Formula & Case & Theory & Remark & Highest overall climb for the wall to pass the defect (easier direction) [eV] & Highest overall climb for the wall to pass the defect (harder direction) [eV] \\
\hline
missing O atom at the (010) 180° domain wall of ferroelectric orthorhombic HfO2 (space group Pca2₁) & tetragonal motif maintained across the boundary, polar layers not offset, defect with charge +2 at (0.25, 0.25, 0.25) in the paraelectric parent cell, O site in 4-fold coordination, 53 Å² of boundary per defect, boundary motion via O ions shifting inside their own cation tetrahedra & r2SCAN on r2SCAN+rVV10 geometries & not checked against measurements; the wall slides freely from some places; uncorrected for its images' field, which can attract the wall & 1.020 & 1.021 \\